Simulation summary

Crystal	Case	Theory	Remark	C_Q(⁹¹Zr) [MHz]	Atomic spin population (Voronoi partitioning) [electrons]
monoclinic ZrO₂	Li_Zr center, charge -2, spin 1/2, about C1 symmetry, nucleus: Zr with 7 O at 2.05 to 2.27 Å, 4.77 Å from the atom with the most spin	DD-PBE0 on HSE06 geometries	this charge is never the stable one	-25.7	0.001